[r2SCAN+D3(BJ)] CaAu3Al7 (space group R-3c): N(E) within ~0.4 eV of EF = 0.330 states/eV per atom
[r2SCAN meta-GGA] EuCdSn (space group P63mc), Ga substituting for Sn, 1 in 12 (remark: doubtful): N(E) within ~0.4 eV of EF = 2.261 states/eV per atom
[vdW-DF-C09] tetragonal La₂CuIn₇ (space group P4mm, #99), Ag atom occupying a Cu lattice site, 1 in 4: N(E) within ~0.4 eV of EF = 0.426 states/eV per atom
[r2SCAN meta-GGA] In3Sn (space group I4/mmm) (remark: doubtful): N(E) within ~0.4 eV of EF = 0.384 states/eV per atom
[HISS] orthorhombic Ir₅In₃ (space group Cmmm, #65), Zn atom occupying an In lattice site (next to 2 In and 10 Ir), 8.33% Zn: N(E) within ~0.4 eV of EF = 0.422 states/eV per atom
[r2SCAN+SOC] trigonal VTaC₂ (space group P3, #143), Mo atom occupying a Ta lattice site (site 3 of 3), 1 in 9: N(E) within ~0.4 eV of EF = 0.455 states/eV per atom
[r2SCAN meta-GGA] TiTa2WN4 (space group P3m1): N(E) within ~0.4 eV of EF = 0.237 states/eV per atom
[r2SCAN+SOC] monoclinic Ti₁₀ZnSb₅ (space group C2, #5), neutral Sb monovacancy (next to 10 Ti), 32-atom cell (remark: doubtful: the average over energy may be far from the value at the Fermi level itself, and can even change the other way): N(E) within ~0.4 eV of EF = 0.902 states/eV per atom
[r2SCAN+rVV10] monoclinic Ba₂SrPt₇B₂ (space group C2/m, #12): N(E) within ~0.4 eV of EF = 0.233 states/eV per atom
[r2SCAN meta-GGA] TaRhSi (space group Pnma): N(E) within ~0.4 eV of EF = 0.299 states/eV per atom
[BEEF-vdW] rhombohedral ordered ScSe₀.₂S₀.₈ (space group R3̄m, #166), Cl atom occupying a Se lattice site, 1 in 4: N(E) within ~0.4 eV of EF = 0.577 states/eV per atom
[HLE17] orthorhombic CaAuAl (space group Pnma, #62): N(E) within ~0.4 eV of EF = 0.454 states/eV per atom
[SCAN] Co2NiAl3 (space group P4/mmm), neutral N interstitial, 24-atom cell: N(E) within ~0.4 eV of EF = 0.449 states/eV per atom
[r2SCAN meta-GGA] tetragonal Y₂Pd₅Ag (space group I4/mmm, #139), neutral Y on the Pd site (next to 8 Pd and 4 Y), 32-atom cell: N(E) within ~0.4 eV of EF = 0.276 states/eV per atom
[MS-B86bl] hexagonal Nb₄C₂SiSn (space group P6̄m2, #187), neutral Nb on the Si site, 32-atom cell: N(E) within ~0.4 eV of EF = 0.497 states/eV per atom
[r2SCAN+SOC] Pd3AuBi2Sb6 (space group R-3): N(E) within ~0.4 eV of EF = 0.384 states/eV per atom
[HSE06 hybrid DFT] Sr2TaNbO6 (space group P4/mmm), neutral Ta interstitial, 30-atom cell: N(E) within ~0.4 eV of EF = 0.214 states/eV per atom
[DFT (PBEsol)] inverse Heusler Mn2CoGe (space group F-43m), Fe substituting for Ge, 1 in 8 (remark: doubtful: the average over energy may be far from the value at the Fermi level itself, and can even change the other way): N(E) within ~0.4 eV of EF = 0.794 states/eV per atom, spin polarisation in the vicinity of the Fermi level = 52.09 %
[DFT (PBEsol)] rhombohedral VRu₃Te₆ (space group R3̄, #148): N(E) within ~0.4 eV of EF = 0.500 states/eV per atom, shear modulus (VRH average) = 53.92 GPa, polycrystalline Young's modulus (Hill) = 135.7 GPa, elastic constant C11 = 160.1 GPa, elastic constant C12 = 61.65 GPa, elastic constant C13 = 66.01 GPa
[AM05] hexagonal Mn₃SnGe₂ (space group P6/mmm, #191), Cd atom occupying a Sn lattice site, 1 in 6: N(E) within ~0.4 eV of EF = 0.682 states/eV per atom, spin polarisation in the vicinity of the Fermi level = -19.65 %, total magnetization of the cell = 36.44 Bohr magnetons, max. atomic spin moment ms = 2.268 Bohr magnetons
[r2SCAN meta-GGA] tetragonal TaAu₄ (space group I4/mmm, #139): N(E) within ~0.4 eV of EF = 0.426 states/eV per atom
[DFT (PBEsol)] hcp Al: N(E) within ~0.4 eV of EF = 0.410 states/eV per atom
[DFT-LDA] D019 WIr₃ (space group P6₃/mmc, #194), Pt atom occupying a W lattice site, 1 in 6: N(E) within ~0.4 eV of EF = 0.704 states/eV per atom
[DFT (PBEsol)] hexagonal Ba₃Sr₃Ca (space group P6₃/m, #176): N(E) within ~0.4 eV of EF = 1.510 states/eV per atom